Simulation summary

At the r²SCAN level, cubic RhScZn4 (space group F-43m, no. 216) (remark: doubtful) shows a static k value of 55.2.